Formula & System & Theory & Restoring force on the nitrogen atom at t = 39.62 fs [eV/Å] & Restoring force on the nitrogen atom at t = 49.08 fs [eV/Å] \\
\hline
freestanding monolayer h-BN & recoil ejection of N from the surface, 20.71 eV recoil of the topmost N atom (3 N-B bonds to the surface) at 25° to the outward normal, random open azimuth, 4.06 nm² supercell, 0 K, one trajectory & r2SCAN molecular dynamics & 0.97 & 0.32 \\